DFT results

Formula	System	Functional	Remark	Result
an O vacancy near the interface of amorphous Al2O3 on amorphous SiO2	1.2 Å into the amorphous Al2O3 from interface 1	TASK	one site in one model; a nearby site is lower; a lower state of another sort isn't counted; includes a wider rearrangement of the stack; a lower structure may be missing; the same calculation in HSE06 missed its lab check	transition level above valence band of amorphous Al2O3 (+2/0) 3.52 eV
V_O near the a-Al2O3/a-In3GaZn2O8 interface	distance to interface 2 = 5.2 Å, in a-In3GaZn2O8, nearest neighbors 2 × In, 2 × Zn	HSE06 hybrid DFT	one site in one model; one charge is only metastable; the glass itself may hold the carrier; a lower structure may be missing; this method missed its lab check	transition level above valence band of amorphous Al2O3 (+2/0) 2.84 eV; transition level below conduction band of amorphous Al2O3 (+2/0) 2.59 eV
V_O near the a-Al2O3/a-InGa3Zn2O8 interface	4-coordinated site (all Al) in amorphous Al2O3, 4.2 Å away from interface 1	HSE06 hybrid DFT	one site in one model; one charge is only metastable; a lower structure may be missing; this method missed its lab check	transition level above valence band of amorphous Al2O3 (+2/0) 3.50 eV; transition level below conduction band of amorphous Al2O3 (+2/0) 1.94 eV
Ga vacancy near the interface of Al2O3 on GaN(0001)	GaN (0001) Ga-face against Al2O3, interface 1, 6.1 Å into GaN, site bonded to 4 N	HSE06 hybrid DFT	one site in one model; this method missed its lab check	transition level above valence band of amorphous Al2O3 (-1/-2) 2.19 eV; transition level below conduction band of amorphous Al2O3 (-1/-2) 3.25 eV
V_O near the a-Al2O3/a-InGaZnO4 interface	distance to interface 1 = 6.4 Å, in a-InGaZnO4, nearest neighbors 2 × In, 2 × Zn	HSE06 hybrid DFT	one site in one model; one charge is only metastable; the glass itself may hold the carrier; the defect moves or rebonds away from this site; not converged with the cell's size; a lower structure may be missing; this method missed its lab check	transition level above valence band of amorphous Al2O3 (+2/0) 2.52 eV; transition level below conduction band of amorphous Al2O3 (+2/0) 2.92 eV
a regular As-As bond near the interface of Al2O3 on As-terminated In0.5Ga0.5As(001)	1.2 Å into the In0.5Ga0.5As from interface 1, the upper As-terminated (001) face of In0.5Ga0.5As against Al2O3, at a site bonded to 1 As + 1 Ga + 1 In	HSE06 hybrid DFT	one site in one model; one charge is only metastable; this method missed its lab check	transition level above valence band of amorphous Al2O3 (+1/0) 3.89 eV; transition level below conduction band of amorphous Al2O3 (+1/0) 1.55 eV